Calculated properties

When the (110) surface of B2 ScRu (Pm-3m) (11.2 Å film) is calculated with PET-OMAD-S (machine-learned potential), the surface formation energy is 2.01 J/m^2.

When the (11-20) surface plane of ordered In0.5Ga0.5N (P3m1) (thickness t = 6.7 Å) is calculated with revPBE+D3(BJ) (remark: doubtful: it includes the strain energy of another functional's geometry), the surface formation energy is 1.68 J/m^2.

We ran PET-OMAD-S (machine-learned potential) on the (11-20) surface plane of trigonal BaSi2 (thickness t = 10.2 Å) and found that its surface formation energy is 0.53 J/m^2.

When the (100) surface plane of Al3PAs2 (I-4m2) (thickness t = 7.9 Å) is calculated with DFT (LDA), the surface formation energy is 0.95 J/m^2.

When the (11-20) surface plane of ordered Sn0.5Ge0.5Te (R3m) (thickness t = 4.3 Å) is calculated with SevenNet-l3i5 (machine-learned potential), the surface formation energy is 0.16 J/m^2.

We ran DFT (r2SCAN) on the (11-20) surface plane of ordered Ta0.5Nb0.5P (P-6m2) (thickness t = 10.0 Å) (remark: doubtful: it includes the strain energy of another functional's geometry) and found that its surface formation energy is 2.56 J/m^2.

When the (100) surface plane of TiCrSi2 (Imm2) (thickness t = 8.9 Å) is calculated with DFT-PBE (remark: doubtful: it includes the strain energy of another functional's geometry), the surface formation energy is 1.96 J/m^2.

When the (010) surface plane of baddeleyite-type HfO2 (thickness t = 7.7 Å) is calculated with DFT-PBEsol, the surface formation energy is 2.74 J/m^2.

When the (001) surface plane of rutile MoO2 (thickness t = 4.0 Å) is calculated with DFT (r2SCAN) (remark: doubtful: it includes the strain energy of another functional's geometry), the surface formation energy is 1.65 J/m^2.

When the (100) surface of monoclinic GaAlO3 (C2/m) (17.3 Å film) is calculated with DFT-PBE (remark: doubtful: it includes the strain energy of another functional's geometry), the surface formation energy is 0.53 J/m^2.

When the (11-20) surface of InGaAsSb (P3m1) (4.4 Å film) is calculated with PET-OMat-S (machine-learned potential), the surface formation energy is 0.25 J/m^2.

When the (001) surface of ZnWO4 (P2/c) (7.5 Å film) is calculated with MACE-MPA-0 (machine-learned potential), the surface formation energy is 1.01 J/m^2.

We ran DFT-PBEsol on the (010) surface plane of ordered AlP0.25As0.75 (Cm) (thickness t = 7.9 Å) and found that its surface formation energy is 0.75 J/m^2.

When the (110) surface plane of ordered Sn0.5Si0.5O2 (C2221) (thickness t = 10.2 Å) is calculated with r2SCAN+D3(BJ), the surface formation energy is 0.62 J/m^2.

We ran DFT-PBEsol on the (100) surface of VS2 (P42/mnm) (11.3 Å film) and found that its surface formation energy is 0.54 J/m^2.

When the (101) surface plane of LiCuS (P42/mmc) (thickness t = 6.4 Å) is calculated with PBE+D3 (remark: doubtful: it includes the strain energy of another functional's geometry), the surface formation energy is 0.78 J/m^2.

When the (10-11) surface plane of trigonal Te (P3121) (thickness t = 19.2 Å) is calculated with DFT (r2SCAN) (remark: doubtful: it includes the strain energy of another functional's geometry), the surface formation energy is 0.28 J/m^2.

We ran DFT (LDA) on the (11-20) surface plane of AlInO3 (R3c) (thickness t = 10.4 Å) (remark: doubtful: it includes the strain energy of another functional's geometry) and found that its surface formation energy is 1.69 J/m^2.

We ran DFT-PBEsol on the (001) surface plane of FeB-type YNi (thickness t = 10.8 Å) and found that its surface formation energy is 1.44 J/m^2.

We ran CHGNet 0.3.0 (machine-learned potential) on the (11-20) surface plane of RhCo (R-3m) (thickness t = 4.0 Å) and found that its surface formation energy is 1.90 J/m^2.

When the (001) surface plane of rock-salt HfC (thickness t = 11.5 Å) is calculated with DFT-PBEsol, the surface formation energy is 1.97 J/m^2. Experimentally, HfC (phase not stated) has a mean surface energy of 1.825 J/m² (1773 K, multiphase equilibrium).

We ran DFT-PBEsol on the (11-20) surface plane of CoMnN2 (R3m) (thickness t = 6.0 Å) (remark: doubtful) and found that its surface formation energy is 1.61 J/m^2.

When the (010) surface plane of Sr2Si (Pnma) (thickness t = 5.1 Å) is calculated with DFT-PBEsol, the surface formation energy is 0.49 J/m^2.

When the (111) surface plane of cubic CaF2 (thickness t = 12.5 Å) is calculated with SevenNet-l3i5 (machine-learned potential), the surface formation energy is 0.38 J/m^2. Experiment gives it a surface energy of 0.45 J/m² (fluorite, single crystal, (111) face, cleavage).

We ran PET-OMat-S (machine-learned potential) on the (111) surface plane of Ag (thickness t = 7.2 Å) and found that its surface formation energy is 0.72 J/m^2. As measured, Ag (Fm-3m) has a mean surface energy of 1.14 J/m².

When the (010) surface plane of WTiO4 (Cmmm) (thickness t = 6.9 Å) is calculated with vdW-DF-C09, the surface formation energy is 1.22 J/m^2.

We ran DFT-PBEsol on the (110) surface plane of zinc-blende TaC (thickness t = 8.4 Å) (remark: doubtful: it includes the strain energy of another functional's geometry) and found that its surface formation energy is 2.58 J/m^2. In experiments on TaC (phase not stated), the mean surface energy is 1.29 J/m² (1373 K).

When the (10-10) surface of wurtzite GaP (P63mc) (13.4 Å film) is calculated with revPBE, the surface formation energy is 0.55 J/m^2. In the lab, GaP (F-43m) shows a surface energy of 0.94 J/m² ((110) face, fracture energy, fracture experiments).

We ran r2SCAN+rVV10 on the (001) surface plane of scheelite-type PbMoO4 (thickness t = 12.0 Å) and found that its surface formation energy is 0.47 J/m^2.

We ran SevenNet-0 (machine-learned potential) on the (001) surface plane of Co (Fd-3m) (thickness t = 4.3 Å) and found that its surface formation energy is 2.42 J/m^2. In the lab, Co (phase not stated) shows a mean surface energy of 2.282 J/m² (high temperature, printed temperature unit doubtful).

We ran MACE-MPA-0+D3(BJ) (machine-learned potential) on the (100) surface plane of ordered In0.5Ga0.5Sb (Pmn21) (thickness t = 8.8 Å) and found that its surface formation energy is 0.55 J/m^2.

We ran EAM (force field) on the (11-20) surface plane of FePtNi (P3m1) (thickness t = 4.0 Å) and found that its surface formation energy is 2.54 J/m^2.